First-principles data

Calculations on BaMgAl in I4/mmm (ε_[110] = +1%, uniaxial) with r²SCAN+SOC yield a DOS within ~0.2 eV of EF of 0.644 states/eV per atom, a strain energy of 0.507 meV per atom and a uniaxial normal stress (compression negative) of 0.467 GPa.
With r²SCAN+D3(BJ), we obtain for CsZn4P2As in P4/mmm a conduction-band effective mass of 0.22 m₀.